Simulation summary

monoclinic RbTcF4 in C2/c, #15
functional: PBE0
calculated least direct gap: 5.28 eV
density: 3.90 g/cm³

orthorhombic FeTe3I2 in Cmcm, #63
functional: hybrid DFT (HSE06)
calculated least direct gap: 0.94 eV

tetragonal KLiS in P4/nmm, #129
functional: r2SCANh
calculated least direct gap: 4.35 eV
density: 2.01 g/cm³
energy above competing phases: -41 meV/atom

monoclinic NaZnZr2F11 in C2/m, #12
functional: DFT (r2SCAN)
calculated least direct gap: 6.45 eV

RbScO2 in P63/mmc
functional: hybrid DFT (HSE06)
calculated least direct gap: 5.55 eV
density: 4.61 g/cm³
energy above competing phases: 15 meV/atom

trigonal RbCd4S4Br in P3m1, #156
functional: hybrid DFT (HSE06)
calculated least direct gap: 2.37 eV

tetragonal CrNbF6 in I4/mmm, #139
functional: DFT (r2SCAN)
calculated least direct gap: 0.93 eV

triclinic NiMn2FeO6 in P1, #1
functional: DFT (r2SCAN)
calculated least direct gap: 0.26 eV

sylvanite (AgAuTe4)
functional: hybrid DFT (HSE06)
calculated least direct gap: 0.71 eV

cubic SrF2
functional: hybrid DFT (HSE06)
calculated least direct gap: 9.19 eV

hexagonal SrAgSb in P6_3/mmc, #194
functional: hybrid DFT (HSE06)
calculated least direct gap: 0.88 eV
density: 6.12 g/cm³
energy above competing phases: -125 meV/atom

trigonal SrPa2O6 in P-3m1, #164
functional: hybrid DFT (HSE06)
calculated least direct gap: 5.04 eV

tetragonal Sr2NbMoO6 in I4/m, #87
functional: DFT (r2SCAN)
calculated least direct gap: 0.72 eV

tetragonal Ca3BN3 in P4/mmm, #123
functional: hybrid DFT (HSE06)
calculated least direct gap: 1.43 eV
density: 2.80 g/cm³
energy above competing phases: -41 meV/atom

orthorhombic NaCuS in Pnma, #62
functional: HSEsol
calculated least direct gap: 1.12 eV
density: 3.25 g/cm³
energy above competing phases: 51 meV/atom

rhombohedral CsLaCdTe3 in R3m, #160
functional: hybrid DFT (HSE06)
calculated least direct gap: 2.02 eV